monoclinic HfO2 [P21/c], interstitial Co, net spin 2 μB at charge +1 and 1 μB at charge 0, in a metastable form at charge 0
functional: r2SCAN
remark: the host also self-traps holes; such values missed their lab check
0 K emission peak width (FWHM) for capture of a VBM hole by the 0 charge state: 0.43 eV

4H-SiC [P63mc], Be_{C} defect, on the quasi-cubic site of C, net spin 2 μB at charge 0 and 1 μB at charge -1
functional: HSE06
remark: the same atoms are lower as another defect; the spin is unsure; such values missed their lab check
0 K emission peak width (FWHM) for capture of a VBM hole by the -1 charge state: 0.39 eV